compound  case  functional  remark  change in the electrostatic potential step (vacuum above minus below) [V]
monolayer HfS2 supported by a polar CuInP2Se6 monolayer  polar dipole away from HfS2 → toward HfS2, √3×√3 on 1×1 rotated 30°, polar layer strained  HSE06-D3(BJ) on r²SCAN+rVV10 geometries  not checked against measurements  0.711